First-principles data

PET-OMat-S+D3(BJ) (machine-learned potential) run on YSc2GaN4 (Cm) finished: heat of formation = -1.52 eV/atom